DFT results

- BaAlGeF [#129]: r2SCAN+rVV10 transmittance of daylight through a film 10 nm thick 55 %, plasmonic quality −ε1/ε2 at 633 nm 0.00, reflectance at 633 nm 31 %, contrast of the reflectance between polarisations at 633 nm 5 points, mean ε2 of the transitions between bands from 800 to 2500 nm 2.1, mean absorption of a small sphere in water from 700 to 1350 nm 1.35 μm² per μm³
- (1 2 1)-oriented CrAu$_4$ surface [#87]: r2SCAN meta-GGA work function 4.96 eV